Computed values

4H-SiC, defect pair of gallium at the silicon position and vanadium at the silicon position, energetically preferred configuration in each charge state by DFT-r2SCAN (remark: the pair may not be bound; not checked against measurements) → relaxation volume ΔV$_{rel}$ of the -2 charge state, Fermi energy at the valence band edge 10.7 Å^3, defect relaxation volume in charge state -2 at E$_{F}$ = E$_{CBM}$ 9.9 Å^3, ∂E^f/∂ε$_{biax}$, (001) plane, tensile ε > 0, q = -2, E$_{F}$ = VBM -254 meV/%, strain sensitivity of the charged-state formation energy at the VBM, q = -2, uniaxial tensile stress along [100], signed per unit tensile strain -102 meV/%